Formula, Method, Remark, Result
the reaction SiClI2* → SiI2* + Cl* on Si-terminated Mo3Si(110), rev-vdW-DF2, -, stretched Cl-Si bond length in the TS geometry (bond breaking) 3.10 angstrom; modulus of the imaginary harmonic frequency of the transition structure on a rigid slab 95 cm^-1; q_Bader(ads) at the TS -0.58 e; ZPE difference between transition state and initial state -0.01 eV
SiCl2(ads) → SiCl(ads) + Cl(ads) on Si-terminated C54-phase TiSi2(111), rev-vdW-DF2, the saddle has no imaginary mode on a rigid slab; the surface itself rearranges, stretched Cl-Si bond length in the TS geometry (bond breaking) 2.44 angstrom; q_Bader(ads) at the TS -0.64 e; ZPE difference between transition state and initial state -0.02 eV
SiClI3* → SiI3* + Cl* on the Si-terminated tetragonal MoSi2(112) surface, rev-vdW-DF2, "the barrier may be far too high, as the path may not begin at the reactant's lowest pose; DFT didn't follow the whole path; an earlier saddle may be higher", stretched Cl-Si bond length in the TS geometry (bond breaking) 3.03 angstrom; modulus of the imaginary harmonic frequency of the transition structure on a rigid slab 19 cm^-1; q_Bader(ads) at the TS -1.11 e; ZPE difference between transition state and initial state 0.00 eV